Calculated properties

Within a hydrogen-like model (on r2SCAN+rVV10's band mass), an interstitial Cu atom (Cu_i) in monoclinic Ag2CdGeTe3Se (Cm) (remark: a hydrogen-like estimate) is found to have a depth of the donor charge transition level from the CBM of 0.01 eV and an ionisation energy of the defect's deepest level with respect to the closer band edge of 0.01 eV.
orthorhombic AgHg2O2(NO3) (Pnma) was studied in r2SCAN+D4, where its exfoliation energy (E_exf) equals 33.2 meV/Å^2.
Mn2Co4GaGe (R-3m) was studied in r²SCAN, where its elongation of the equilibrium crystal shape equals 1.004, its Wulff shape flatness equals 1, its average surface energy γ_avg of the Wulff particle equals 2.15 J/m², its nanoparticle formation energy (size 5 nm) equals -0.064 eV/atom and its ECS sphericity equals 0.96.
the (0001) trigonal La9Al3N2 surface (P-3m1) was studied in r²SCAN (remark: on (0001), next to Al and La), where its E_ads(dissociated H2, adjacent fragments, r2SCAN) equals -1.57 eV.
Within RPBE, the (001) tetragonal Tb5Pd2Sb surface (I4/mcm) (remark: on the Sb side of (001), S next to Tb, H to Sb and Tb) is found to have an activation barrier Ea for H2S(ads) dissociation calculated with the RPBE functional of 0.12 eV and a transition-state energy ETS for dissociative adsorption of H2S with the RPBE functional of -0.288 eV.
Within r2SCAN+rVV10, orthorhombic BaSrZnP2 (Cmc21) is found to have an E_form of -1.12 eV/atom.
Within RPBE, the (-211) surface of MnIr5 (P2/m) (slab: large) is found to have a CO adsorption energy using the revised PBE functional of Hammer, Hansen and Nørskov of -2.13 eV.
Within r²SCAN, BaSrZr2O6 (I4mm) is found to have a D_calc of 5.73 g/cm^3, a decomposition energy (negative if stable) of 28 meV/atom and a cohesion energy of 6.79 eV/atom.
Within r²SCAN, CsGdMgS3 (Cmcm) is found to have a maximum local magnetic moment of 6.97 Bohr magnetons, a magnetization of 0.00 T and an E(lowest non-FM order) − E(FM) of -3 meV per magnetic atom.
Within r²SCAN, orthorhombic La2CuSi3 (Fmmm) is found to have an E_form of -0.81 eV/atom.
orthorhombic La2AuIn3 (Pmm2) was studied in r2SCAN+rVV10, where its E_form equals -0.74 eV/atom.
Within HSE, triclinic Cu2InAlSe2S2 (P1) is found to have an E_form of -0.75 eV/atom.
orthorhombic cobalt sulfarsenide (Pca21) was studied in HSE, where its calculated band gap equals 1.76 eV. Measurements on CoAsS (Pca21) find a band gap of 0.5 eV (cobaltite).
Within r²SCAN, orthorhombic YSnGe (Cmcm) is found to have a magnetization M of 0.00 μ_B/atom.
Within HSE, hexagonal Tb3CuGeSe7 (P63) (remark: 4f levels left out) is found to have a calculated Eg^dir of 2.11 eV.
Within r2SCANh, cubic Ga26AlN27 (Fm-3m) is found to have a calculated band gap of 2.04 eV.